First-principles data

Sc2Lu2N2O3 (space group Cm); SevenNet-l3i5 (machine-learned potential); ΔHf -2.66 eV/atom